Formula & Symmetry & System & Method & Remark & Lattice thermal conductivity at 300 K (with only the defect's force-constant change) [W/(m K)] \\
\hline
3C-SiC & F-43m & substitutional I on the C site, defect charge +3, concentration 1e20 cm⁻³, carrier-phonon scattering not included & r2SCAN + T-matrix and Boltzmann transport & this method missed its lab check on dopants that give free carriers; the defect's scattering is probably a little low; may not be converged in the phonon mesh & 297 \\